Calculated properties

With DFT-HSE06, we obtain for tetragonal MnN (+3% uniaxial strain along [110]) an average volume per atom of 9.5 A^3/atom.